Calculated properties

O vacancy with 2 N in place of 2 O beside it near the interface of SiO2 on the polar faces of GaN, 0.7 Å into the amorphous SiO2 from interface 1, the Ga face, (0001), of GaN against SiO2
functional: HSE06 hybrid DFT
remark: one site in one model; the defect moves or rebonds away from this site; this method missed its lab check
isotropic Ga-69 hyperfine coupling of the atom with the most spin (charge state -1): 3063.3 MHz

unfunctionalized a-InGaZnO4, reaction SiH(NMe2)3 → SiH(NMe2)2* + NMe2* (dissociative adsorption), 1.16 nm² cell
functional: HSE06-D3(BJ)//r2SCAN+rVV10
remark: r2SCAN+rVV10 missed its lab check on barriers; a higher saddle may lie on the way; one patch of a glass that a learned potential made
activation barrier (from the adsorbed state): 1.32 eV
transition-state energy (relative to the separated reactants): -1.48 eV
reverse barrier: 0.19 eV

CH3CCH3 on the (101) face of Al/Cu-terminated θ-CuAl2
functional: rev-vdW-DF2
net Bader charge on the adsorbate: -0.82 e
work function change on adsorption (one adsorbate per 1.41 nm²): -0.13 eV
highest harmonic wavenumber of the adsorbate: 2956 cm-1

reaction CH3C(O)OOH(aq) + SiF3(Si(GeH3)(SiH3)2)(aq) → CH3COOH(aq) + SiF3(OSi(GeH3)(SiH3)2)(aq), undissociated molecules at 1 mol/L in pure water, no explicit solvent
functional: ωB97M-V/C-PCM//B3LYP-D4
remark: checked against only a few measurements
Gibbs energy of reaction at 25 °C: -502.6 kJ/mol

gas-phase dissociative ionization e⁻ + HfI(NMe2) → HfI + NMe2⁺ (rearranged) + 2 e⁻
functional: PBE0-D3(BJ)//ωB97X-D3(BJ)
remark: not checked against measurements
thermochemical threshold energy at 0 K: 10.03 eV

α-cristobalite SiO2(101) with 4.9 single silanols per nm², reaction O-InEt2* + O3 → O-InEt(OOOEt)* (oxidant's insertion; following O-H* + InEt3 → O-InEt2* + C2H6; the grafted In is bonded to one O and one OH of the surface), 1.63 nm² cell
functional: rev-vdW-DF2//r2SCAN+rVV10
remark: not checked against measurements; an electron probably moves on adsorption; its electronic state is in doubt; one determinant describes ozone poorly; the surface has already gained unpaired spins
activation barrier (from the adsorbed state): 0.04 eV

reaction Ir(EtCp)(cod)* + O* → Ir(cyclo[CCH2CH2CHCHCH2CH2CH])(EtCp)* + OH* on Ir(100), cod: 1,5-cyclooctadiene
functional: harmonic transition-state theory on RPBE//rev-vdW-DF2
remark: a lower minimum lies just before the saddle
log10 of the forward rate constant in s⁻¹ (200 °C, per site at unit coverages): -5.6
log10 of the forward rate constant in s⁻¹ (300 °C, per site at unit coverages): -2.3
log10 of the forward rate constant in s⁻¹ (400 °C, per site at unit coverages): 0.0

Si vacancy-2H complex in the near-interface region of SiO2 on Si(001) (model no. 2), 2.7 Å into the Si from interface 1
functional: r2SCAN meta-GGA
remark: one site in one model; includes a wider rearrangement of the stack; not checked against measurements
binding energy (positive if bound) relative to 2 separate atoms of interstitial H 7.0 Å into the Si (Fermi level at the VBM of Si): 3.53 eV
binding energy (positive if bound) relative to 2 separate atoms of interstitial H 7.0 Å into the Si (Fermi level at mid-gap of Si): 4.27 eV
binding energy (positive if bound) relative to 2 separate atoms of interstitial H 7.0 Å into the Si (Fermi level at the CBM of Si): 3.79 eV

indium(III) phosphide (InP), complex formed by P on the In site and a vacant In site (P_In–Va_In), charge 0, spin 1/2, about Cs symmetry, nucleus: In with 4 P at 2.55 to 2.58 Å, 2.55 Å from the atom with the most spin, mean of 2 alike
functional: HSE06 hybrid DFT
remark: a lower, rearranged state exists
net spin on the atom (in its Voronoi cell): 0.006 electrons
net s spin on the atom (in its PAW sphere): -0.004 electrons
net p spin on the atom (in its PAW sphere): -0.004 electrons
net d spin on the atom (in its PAW sphere): 0.009 electrons

near-interface V_O, amorphous SiO2 on 1L MoS2, 3.2 Å into the amorphous SiO2 from interface 2, at a site bonded to 2 Si
functional: HSE06+D3(BJ)
remark: one site in one model
net spin moment (charge state +2): 0.00 μB
shortest distance across the vacancy, Si-Si (charge state +2): 4.45 Å

bare Ge(100), with buckled dimers (p(2×2)), Hf atom (bonded to 3 N and 5 C, and to Ge of the surface) of intact adsorbed HfCp(NMe2)3, coverage 0.78 per nm²
functional: PBEsol ΔSCF on r2SCAN+rVV10 geometries
remark: its lab check passed, but had no case like this; partly dissociated, with a bond stretched by over 18%; its calibration, in a metal, may not carry over; less sure, as electrons probably drifted into a level that the hole pulls down; less sure for a transition metal in a compound
core-level Hf 4f7/2 binding energy (from the vacuum level of the adsorbate-free surface, calibrated to one measured line): 20.91 eV

monoclinic ZrO2 (P21/c), Cl on O's site next to Nb on Zr's site, charge 0, spin 1, on the O site with 3 Zr at a mean 2.09 Å, about C1 symmetry, nucleus: Nb with 6 O at 2.11 to 2.24 Å and 1 Cl at 2.36 Å, part of the defect and with the most spin
functional: r2SCAN on HSE06 geometries
remark: not checked against measurements
quadrupole coupling eQVzz/h of ⁹³Nb: 40.5 MHz